DFT results

ScNi4Zn in F-43m, neutral Ni vacancy, 24-atom cell, from the pure elements by DFT (PBEsol) -> formation energy 1.68 eV
Y3AgAl3Ge2 in P31m, V_Ge[0] center, 27-site supercell, all Δμ = 0 relative to the elemental phases by optPBE-vdW (remark: doubtful: it includes the strain energy of another functional's geometry) -> formation energy 2.04 eV
TaNbMo2C3 in R3m, neutral Mo vacancy (3-fold site), 28-atom cell, from the pure elements by DFT (PBEsol) -> formation energy 2.30 eV
TiNb3C3 in R3m, neutral Ti vacancy, 28-atom cell, from the pure elements by r2SCAN meta-GGA -> formation energy 5.13 eV
Ag3AsO4 in P-1, V_O[0] center (site 3 of 4), 32-site supercell, all Δμ = 0 relative to the elemental phases by r²SCAN+D3(BJ) -> formation energy 1.83 eV
Ba6PN2 in P-1, neutral O interstitial, 36-atom cell, from the pure elements by DFT (PBEsol) (remark: doubtful: it relaxed to a cell whose proportions differ from the given one's by over 8%) -> formation energy -4.53 eV
SnGe8Si3 in Cm, neutral Si vacancy (next to 3 Ge and 1 Si), 24-atom cell, from the pure elements by N12 (remark: doubtful: it includes the strain energy of another functional's geometry) -> formation energy 1.63 eV
Na2AgCl3 in I4/mmm, neutral O interstitial, 30-atom cell, from the pure elements by HSE06 hybrid DFT (remark: doubtful: it includes the strain energy of another functional's geometry) -> formation energy 1.37 eV